Simulation summary

Compound, Theory, Remark, Result
tetragonal NbAs (001)/fcc Cu (100) interface, r2SCAN+rVV10, the work of separation and contact potential missed their lab checks, work of interfacial separation 2.68 J/m2; smallest cross-interface atomic separation 2.46 Å; work function of NbAs minus that of Cu -0.07 eV
Pd (111) on top of α-cristobalite-type SiO2 (111), r2SCAN+rVV10, this method failed a lab check: a work of adhesion's change between two substrates, "work of separation (WoS) 0.34 J/m2; min(W_sep, 2γ_metal) 0.34 J/m2"
AuCu3-type TmIn3 (100)/tetragonal NbP (001) interface, r2SCAN+rVV10, the work of separation and contact potential missed their lab checks, work of interfacial separation 2.44 J/m2; work function of TmIn3 minus that of NbP -0.87 eV
tetragonal NbAs (001)/trigonal BaMg2Bi2 (0001) interface, r2SCAN+rVV10, this method failed a lab check: work of separation, work of interfacial separation 0.62 J/m2
I41md NbP(001) on P21 HfZrO4(001) [ferroelectric hafnia (100)], r2SCAN+rVV10, this method failed a lab check: work of separation, work of interfacial separation 1.62 J/m2
ε-GaSe (0001)/cubic BP (111)B interface, r2SCAN+rVV10, -, work of interfacial separation 0.25 J/m2; smallest cross-interface atomic separation 2.94 Å; interface dipole -0.42 eV
HfO2 (010) (Pbca)/monoclinic Sr2B2O5 (101) interface, r2SCAN+rVV10, -, work of interfacial separation 1.28 J/m2; interface dipole 5.18 eV
Pm-3m TaIr3(100) on P-43m Cu3TaS4(100), r2SCAN+rVV10, this method failed a lab check: work of separation, work of interfacial separation 1.52 J/m2
cubic Cu3TaS4 (100)/tetragonal BaWO4 (001) interface, r2SCAN+rVV10, -, work of interfacial separation 0.48 J/m2
monoclinic Ni3Sn4 (100)/hexagonal Cd (0001) interface, r2SCAN+rVV10, the work of separation and contact potential missed their lab checks, work of interfacial separation 1.40 J/m2; work function of Ni3Sn4 minus that of Cd 0.68 eV
cubic TiC (100)/tetragonal NbAs (001) interface, r2SCAN+rVV10, the work of separation and contact potential missed their lab checks, work of interfacial separation 1.58 J/m2; work function of TiC minus that of NbAs 0.20 eV
orthorhombic LaYO3 (100)/tetragonal Pb2ZrTiO6 (100) [perovskite (110)] interface, r2SCAN+rVV10, -, work of interfacial separation 2.37 J/m2; interface dipole 0.41 eV
hexagonal AuSn (10-11)/zinc-blende ZnTe (100) interface, r2SCAN+rVV10, this method failed a lab check: work of separation, work of interfacial separation 0.57 J/m2
trigonal SiO2 (01-11)/cubic In2O3 (100) interface, r2SCAN+rVV10, -, work of interfacial separation 1.59 J/m2; interface dipole -1.69 eV
P63/mmc AuSn(0001) on Fm-3m DyH2(111), r2SCAN+rVV10, the work of separation and contact potential missed their lab checks, work of interfacial separation 1.86 J/m2
cubic InSb (111)A/orthorhombic SiS2 (100) interface, r2SCAN+rVV10, -, work of interfacial separation 0.14 J/m2; smallest cross-interface atomic separation 3.28 Å; interface dipole 0.25 eV